formula, space group, theory, result
AlB2-type vanadium diboride, P6/mmm, r2SCAN, reflection dip wavelength λ_dip 510 nm; reflectance at the dip minimum 45 %
Rb7Cu3O8, P1, r2SCAN, mean atomic volume 19.5 Å3/atom